{"formula": "Fe5OsBe4Si6", "sg": "P4/mmm, tetragonal", "xc": "DFT (PBEsol)", "volumetric mass density [g cm⁻³]": 6.94, "signed distance to the hull of all other phases (positive above) [meV per atom]": 79, "density of states at the Fermi energy [per eV per atom]": 0.11}